| compound | space group | theory | atomic volume [Å^3/atom] |
|---|---|---|---|
| K2Ca3Ge8 | P1, no. 1 | r²SCAN | 29.1 |
| Ca2PdBe3 | P63/mmc, no. 194 | r²SCAN | 16.8 |
| BaFe(CO3)2 | R-3m | r²SCAN | 12.4 |
| Li6AlSi | R-3m, no. 166 | GGA-PBE | 15.6 |
| Sr5Lu8O17 | C2/m | r²SCANh | 14.2 |
| SrLuAlO4 | I4mm, no. 107 | r²SCAN | 11.6 |
| K2Be5H12 | Cm, no. 8 | r²SCAN | 10.8 |
| PbSnF8 | Cmmm | optB86b-vdW | 14.2 |
| CuCo3GaSe5 | C222, no. 21 | r²SCAN | 21.4 |
| Rb3LiFeMoO8 | P3m1, no. 156 | r²SCAN+U | 17.3 |
| Y2MgCoO6 | P21/c | r²SCAN+U | 10.7 |
| GaTaO4 | Pbcn | HSEsol | 10.3 |